Computed values

| Compound | Symmetry | Case | Theory | Remark | ω_max(Γ) [cm-1] |
|---|---|---|---|---|---|
| GaSc3N4 | No. 139 | - | r²SCAN | without LO-TO splitting | 571 |
| Zn3BeS2Se2 | No. 38 | - | PET-OMat-S (machine-learned potential) | without LO-TO splitting | 467 |
| CrMoV2 | No. 225 | +0.75% uniaxial strain parallel to [110] | HSE | without LO-TO splitting | 324 |
| SnSrS3 | No. 12 | - | vdW-DF-cx | without LO-TO splitting | 344 |
| CuPdHfGe2 | No. 119 | - | r²SCAN | without LO-TO splitting | 319 |
| Co2CeMgP2 | No. 164 | - | GGA-PBEsol | without LO-TO splitting | 413 |
| Zn6MgSe7 | No. 160 | - | GGA-PBEsol | without LO-TO splitting | 327 |
| Zn4MgSe3Te2 | No. 160 | +2% biaxial strain parallel to (0001) | PET-OMat-S (machine-learned potential) | without LO-TO splitting | 294 |
| Nb2Ta2CN | No. 156 | +2% (0001) biaxial strain, out-of-plane dimension fixed | PET-MAD-S 1.6 (machine-learned potential) | without LO-TO splitting | 584 |
| GaAlNa2Se4 | No. 121 | - | r²SCAN | without LO-TO splitting | 375 |
| AlNaCs2H6 | No. 225 | - | r2SCAN+D3(BJ) | without LO-TO splitting | 1454 |
| Zr3Ca2O8 | No. 12 | - | r²SCAN | without LO-TO splitting | 644 |
| AsSeCl | No. 156 | - | DFT-LDA | without LO-TO splitting | 281 |
| Nb2Ta3 | No. 139 | - | PET-OMat-S (machine-learned potential) | without LO-TO splitting | 184 |
| InLa7 | No. 225 | - | AM05 | without LO-TO splitting | 121 |
| Mn2CuGe | P4/mmm | - | N12 | without LO-TO splitting | 281 |
| MgHfZnGa | Pmmm | +2.25% biaxial strain in the (010) plane | MACE-MPA-0 (machine-learned potential) | without LO-TO splitting | 244 |
| ScIn2S4Br | C2/m | on the lattice of ScBi2S4Br | HSE | without LO-TO splitting | 306 |
| FeCdSn2SbAs3 | Cm | - | PET-OMat-S (machine-learned potential) | not the ground state; without LO-TO splitting | 253 |
| Ni2CoIrSi2 | No. 99 | at the lattice parameters of IrPdNi2Si2 | GGA-PBEsol | without LO-TO splitting | 440 |
| Al3Ga2As3Sb2 | No. 44 | +3% biaxial strain parallel to (001) | r²SCAN | without LO-TO splitting | 351 |
| PbPdF6 | No. 148 | +2% (0001) biaxial strain, out-of-plane dimension fixed | GGA-PBEsol | without LO-TO splitting | 539 |
| V2Al | Cmcm | - | GGA-PBEsol | without LO-TO splitting | 390 |
| CuGeAs2 | No. 122 | - | GGA-PBEsol | without LO-TO splitting | 254 |
| LiCu2BiS4 | I-42m | -0.75% biaxial strain in the (001) plane | r²SCAN | without LO-TO splitting | 415 |
| Pt4La4SbP3 | No. 44 | - | r²SCAN | without LO-TO splitting | 353 |
| Ta8Si3C | No. 89 | - | r²SCAN | without LO-TO splitting | 473 |
| PtTa | No. 63 | +1.5% biaxial strain parallel to (010) | EAM (force field) | without LO-TO splitting | 144 |
| AlSrF6 | No. 225 | at the lattice parameters of CaAlF6 | r²SCAN | without LO-TO splitting | 704 |
| Cu2BeBrCl3 | No. 8 | -1.6% biaxial strain parallel to (010) | GFN1-xTB (tight binding) | without LO-TO splitting | 564 |
| Sn2Ni2ScLa | No. 164 | - | PET-OMAD-S (machine-learned potential) | without LO-TO splitting | 221 |
| TaWGeSi3 | No. 38 | - | PET-MAD-S 1.6 (machine-learned potential) | without LO-TO splitting | 368 |